Calculated properties

Mn on W's site in free-standing monolayer 2H-WSe2
functional: dielectric-dependent range-separated hybrid r²SCAN
q at E<sub>F</sub> = E<sub>VBM</sub> + E<sub>g</sub>/2: 0.00 e
most positive thermodynamically stable charge: 1 e
lowest accessible stable charge state q: -1 e

cobalt on the nitrogen site in freestanding monolayer h-BN
functional: dielectric-dependent range-separated hybrid r²SCAN
q at E<sub>F</sub> = E<sub>VBM</sub> + E<sub>g</sub>/2: 0.00 e
most positive thermodynamically stable charge: 1 e
lowest accessible stable charge state q: -1 e

Br_Se defect in a free-standing 2H-MoSe<sub>2</sub> monolayer
functional: r²SCAN+rVV10
q at E<sub>F</sub> = E<sub>VBM</sub> + E<sub>g</sub>/2: 1 e

in-plane O_Te + V_Te pair in a suspended 2H-MoTe<sub>2</sub> monolayer
functional: dielectric-dependent range-separated hybrid r²SCAN
remark: a charge is only barely stable
q at E<sub>F</sub> = E<sub>VBM</sub> + E<sub>g</sub>/2: 0.00 e
most positive thermodynamically stable charge: 1 e
lowest accessible stable charge state q: -1 e

I_S defect in a free-standing 2H-WS<sub>2</sub> monolayer
functional: hybrid DFT (HSE06)
remark: a further charge may be stable
q at E<sub>F</sub> = E<sub>VBM</sub> + E<sub>g</sub>/2: 1 e
most positive thermodynamically stable charge: 1 e
lowest accessible stable charge state q: 0.00 e

Se substituting for Zr in free-standing monolayer 1T-ZrSe<sub>2</sub>
functional: dielectric-dependent range-separated hybrid r²SCAN
q at E<sub>F</sub> = E<sub>VBM</sub> + E<sub>g</sub>/2: 0.00 e
most positive thermodynamically stable charge: 0.00 e
lowest accessible stable charge state q: -2 e

single Te atom adsorbed on a suspended 2H-MoS<sub>2</sub> monolayer
functional: r²SCAN+rVV10
q at E<sub>F</sub> = E<sub>VBM</sub> + E<sub>g</sub>/2: 0.00 e

vacancy of Te beside a vacancy of Te across the layer in free-standing monolayer 2H-WTe2
functional: hybrid DFT (HSE06)
q at E<sub>F</sub> = E<sub>VBM</sub> + E<sub>g</sub>/2: 0.00 e
most positive thermodynamically stable charge: 0.00 e
lowest accessible stable charge state q: -1 e